Simulation summary

α-cristobalite SiO$_{2}$(101) at a surface fluorine density of 4.9 nm⁻², etch step F2(g) → 2 F (near the surface, with no covalent bond to it), with none of the surface's bonds parted, where F isn't free, but shares its unpaired electron with O, 2.0 Å away (the first reaction of F2 near the Si-O back bond of (*O)SiF3; once the site has reacted with 2 HF), periodic surface cell, 1.63 nm² in area
functional: ωB97M-V//r2SCAN+rVV10 with a CCSD(T) cluster correction
remark: not checked against measurements
binding energy of the reactant on the surface before reaction (negative if bound): -0.10 eV

Si(100)-(2×1), with one F on each dimer atom, etch step F2(g) → F (on a further Si) + F (on its neighbour Si and the site's own Ge), with the surface's Si-Ge (the named bond) parted (the first reaction of F2 near the Ge-Si back bond of (*Si)2(*SiF)GeF; Ge in place of the reacting Si atom), 1.18 nm² cell
functional: r2SCAN+rVV10
remark: not checked against measurements
binding energy of the reactant on the surface before reaction (negative if bound): -0.22 eV
reaction energy ΔE$_{r}$ from the isolated reactants to the product: -5.61 eV

otherwise H-passivated Ge(110) surface, reaction H2O(g) → OH* + H* (dissociative adsorption) at two bonded surface atoms (bare Ge and bare Ge), slab model with a 1.36 nm² lateral cell
functional: HSE06-D3(BJ)//r2SCAN+rVV10 with a ωB97M-V cluster correction
remark: not checked against measurements
pre-reaction adsorption energy, negative when bound: -0.74 eV
overall reaction energy, from the separated reactants to the product: -1.45 eV

clean Si(001)-(2×1) whose top two atomic layers are Ge, reaction SiH2Cl2(g) → SiHCl2* + H* (dissociative adsorption) at the two atoms of one dimer (bare Ge and bare Ge), slab model with a 2.36 nm² lateral cell
functional: RPBE//r2SCAN+rVV10
remark: not checked against measurements
pre-reaction adsorption energy, negative when bound: 0.18 eV
overall reaction energy, from the separated reactants to the product: -0.77 eV

otherwise H-covered (0001) surface of 4H-SiC, reaction CH3Cl(g) → CH3* + Cl* (dissociative adsorption) at two neighbouring top atoms (bare Si and bare Si), slab model with a 0.98 nm² lateral cell
functional: RPBE//r2SCAN+rVV10
remark: not checked against measurements; its electronic state is in doubt
pre-reaction adsorption energy, negative when bound: 0.24 eV
overall reaction energy, from the separated reactants to the product: -3.84 eV

β-Si$_{3}$N$_{4}$(0001) with surface group densities of 6.0 nm⁻² for NH$_{2}$ and 6.0 nm⁻² for NH, etch step (*N)SiF3 + MeOH(g) → *NH + SiF3(OCH3)(g) (MeOH breaking the last Si-N back bond; once the site has reacted with 2 HF; the site also has a dative bond), simulation box with 1.50 nm² in-plane area
functional: HSE06-D3(BJ)//r2SCAN+rVV10
remark: not checked against measurements; the reference surface relaxed to a lower form
initial-state adsorption energy E$_{ad}$ (negative for binding): -0.56 eV
overall reaction energy (isolated reactants to isolated products): -0.17 eV
reaction energy ΔE$_{r}$ (free reactants to adsorbed products, desorption excluded): -0.97 eV
desorption energy of the gas-phase product: 0.80 eV